## Mo4SeS5Te2, sheet
DFT-HSE06 results
remark: doubtful: it includes the strain energy of another functional's geometry
energy of mixing from Mo2S3Te and Mo2Se3Te as such sheets: 2.869 meV/atom

## Mo4Se5STe2, sheet
Stillinger-Weber (force field) results
energy of mixing from Mo2S3Te and Mo2Se3Te as such sheets: 2.180 meV/atom

## Mo2Se2STe, two-dimensional crystal
DFT-PBE results
energy of mixing from Mo2S3Te and Mo2Se3Te as such sheets: 6.176 meV/atom